DFT (r2SCAN) predicts that Zr4InC2Te (P-6m2) has a band centre from the Fermi level (filled shells, C 2p) of -3.26 eV, an electrons per atom (filled shells, Te 5s) of 1.7, a band centre from the Fermi level (filled shells, Te 5s) of -12.47 eV, an electrons per atom (filled shells, Te 5p) of 4.4 and a band centre from the Fermi level (filled shells, Te 5p) of -4.13 eV. r²SCAN+rVV10 gives AcCuSb2 (P4/nmm) a band centre from the Fermi level (filled shells, Sb 5s) of -9.32 eV, an electrons per atom (filled shells, Sb 5p) of 3.6 and a band centre from the Fermi level (filled shells, Sb 5p) of -2.71 eV.